With r2SCAN ΔSCF on r2SCAN+rVV10 geometries, we obtain for a surface Ti atom (bonded to 5 O, and to O of the adsorbate; 0.7 Å below the adsorbate-free surface's top heavy atom) beside intact adsorbed SiMe3(OMe) on clean anatase TiO2(101) (coverage = 0.86/nm2) (remark: its lab check passed, but had no case like this; its calibration, in a metal, may not carry over; less sure, as electrons probably drifted into a level that the hole pulls down; less sure for a transition metal in a compound) a Ti 2p3/2 binding energy (referenced to the vacuum level of the adsorbate-free surface, calibrated to one measured line) of 463.44 eV.